- monoclinic Co5Ca3O10 (Cm, monoclinic): r2SCAN+U crystallographic density Dx 4.94 g/cm³, formation energy ΔEcp relative to the most competing phases 97 meV/atom
- tetragonal Ca2SbCl (I41/amd, tetragonal): r2SCAN+rVV10 net magnetic moment μ 0.00 μB per atom
- monoclinic TiCoCl5 (C2/m, monoclinic): r2SCAN+U+rVV10 largest atomic magnetic moment 2.66 Bohr magnetons, saturation magnetization 0.00 T, energetic preference for ferromagnetism over the lowest-lying alternative ordering -6 meV per magnetic atom
- hexagonal ordered ThSe1.5S0.5 (P-62m, hexagonal): HSE06 calculated bandgap energy 0.79 eV
- CsYCd3S5 (R3m): r²SCAN crystallographic density Dx 4.44 g/cm³, formation energy ΔEcp relative to the most competing phases 12 meV/atom, cohesive energy 3.60 eV per atom
- trigonal Cu2EuLiP2 (P-3m1, trigonal): r²SCAN ΔHf -0.80 eV per atom
- orthorhombic Ga2ZnCuNiGd (Cmcm, orthorhombic): r2SCAN+rVV10 mean atomic volume 16.0 Å3/atom
- Cr(SO4)Cl (P4/nmm): r²SCAN crystallographic density Dx 3.27 g/cm³, formation energy ΔEcp relative to the most competing phases 52 meV/atom, cohesive energy 4.37 eV per atom